First-principles data

Task: estimate the PBE0-D3(BJ)//ωB97X-D3(BJ) result for gaseous MoCp⁻ (septet, anion of: (cyclopentadienyl)molybdenum) (remark: the singlet is spin-contaminated, so the true gap may differ much).
Answer: electronic energy of the singlet relative to the septet 0.81 eV